First-principles data

With harmonic transition-state theory on rev-vdW-DF2, we obtain for *CH3CCH + *O → *CH3CC + *OH on Mo(321) (remark: this method missed its lab check on barriers) a log10 of the forward reaction rate per site in s⁻¹ at unit coverages and 200 °C of -0.8, a log10 of the forward reaction rate per site in s⁻¹ at unit coverages and 300 °C of 1.6, a log10 of the forward reaction rate per site in s⁻¹ at unit coverages and 400 °C of 3.3 and a log10 of the reverse rate constant in s⁻¹ at 300 °C, per site at unit coverages of 4.9.
With ωB97M-V//ωB97X-D3(BJ), we obtain for the Zn(SiH3) + SiH3 dissociation channel of the isolated Zn(SiH3)2 molecule (remark: not checked against measurements) a bond cleavage energy at 0 K of 2.89 eV.
Calculations on RhCl(CO)2 adsorbed on Rh(111) precovered with 6.0 H per nm² (1.01 nm² cell) with rev-vdW-DF2 yield a net atoms-in-molecules (AIM) charge of the adsorbate of -0.49 e, a ΔΦ (after minus before adsorption) of 0.25 eV and an ω_max of the adsorbate (harmonic) of 1825 cm^-1.
Calculations on TaPt3 [P2_1/m, no. 11] (r²SCAN geometry, a < b < c setting) with LAK + Boltzmann transport with a constant relaxation time (remark: the same calculation in r2SCAN missed its lab check on Hall coefficients for a constant mean free path; a component's sign depends on the scattering that is assumed; so anisotropic that a polycrystal's value can lie far from the mean) yield a low-field ordinary Hall constant at 295 K, averaged over field directions (positive if hole-like) of -0.500 ×10⁻¹⁰ m³/C.
Calculations on the reaction SiCl2F2* → SiClF2* + Cl* on Si-terminated NiSi2(111) with r2SCAN+rVV10//rev-vdW-DF2 (remark: not checked against measurements) yield a ΔE of reaction with adsorbates at infinite separation of -0.95 eV.
With CCSD(T)//ωB97X-D3(BJ), we obtain for the gas-phase dissociation ZrCl2I → ZrClI + Cl (remark: not checked against measurements) a bond cleavage energy at 0 K of 5.25 eV.
Calculations on an O atom (neighbours Ga at 1.84 Å (which has 4 O), Zn at 2.11 Å (4 O), Zn at 2.17 Å (4 O), In at 2.19 Å (5 O)) in amorphous mixed oxide of indium, gallium and zinc in the atomic proportions 1:3:6 (quenched sample no. 1, free of defects, convolved with a 1 eV broadening function, energies calibrated on the observed peak of ZnO) with r2SCAN with half a core hole (remark: not checked against measurements; a learned potential made the glass) yield an absolute height of the 1st of 2 peaks in the oxygen K-edge absorption spectrum of 1.05 Mb and an O K-edge XAS peak cross-section (peak 2 of 2) of 1.07 Mb.
With ωB97X-D3(BJ), we obtain for the protolytic ligand substitution of IrF6(g) with (CH3)3CNH2(g) that produces Ir((CH3)3CNH)F5(g) and releases HF(g) an entropy of activation at 298 K and 1 bar (doublet pathway, from separated reactants) of -170.7 J/(mol K) and a ZPE contribution to ΔH‡ relative to the separated reactants on the doublet surface of -4.9 kJ/mol.
Calculations on the reaction O-Hf(MeCp)2(OMe)* + NH3 → O-Hf(MeCp)2(NH2)* + MeOH (co-reactant's ligand exchange; following O-H* + Hf(MeCp)2Me(OMe) → O-Hf(MeCp)2(OMe)* + CH4; the grafted Hf is bonded to one O of the surface) on hydroxylated α-cristobalite SiO2(101) with 4.9 single silanols per nm² (surface cell area 1.63 nm²) with rev-vdW-DF2//r2SCAN+rVV10 (remark: r2SCAN+rVV10 missed its lab check on barriers; a higher saddle may lie on the way; a lower path may exist) yield an activation barrier relative to the adsorbed state of 1.40 eV, a ΔETS with reactants at infinite separation as reference of 0.90 eV and a reverse activation energy from an intermediate of 0.96 eV.
Calculations on N on O's site next to a vacancy of O in InGaZnO4 [P2/m] (Ga and Zn ordered in rows, charge -1, on the O site with 2 Ga at 1.88 to 2.15 Å and 2 Zn at 1.97 Å and the O site with 2 Ga at 1.90 Å and 2 Zn at 1.99 to 2.34 Å, atom: Ga with 1 N at 1.86 Å and 3 O at 1.86 to 1.89 Å, 1.9 Å from the defect) with DFT (r2SCAN) yield a ground-state q_Bader(Ga) of 1.79 e and a Δq_Bader(Ga) relative to the pristine bulk of -0.14 e.
Calculations on a Ga dangling bond (backed by three As) with added F near the interface of Al2O3 on In0.5Ga0.5As(110) (depth 0.8 Å in In0.5Ga0.5As, interface 2 = lower (110) In0.5Ga0.5As face meeting Al2O3) with DFT (r2SCAN) (remark: one site in one model; shallow levels aren't counted; a lower structure may be missing; a nearby site is lower; a lower state of another sort isn't counted) yield a charge state stable throughout the band gap of In0.5Ga0.5As of 0.00 e.
With ωB97M-V//ωB97X-D3(BJ), we obtain for gaseous Te(NCO) (name: (isocyanato)tellurium) (remark: not checked against measurements) an adiabatic ionization potential of 8.74 eV.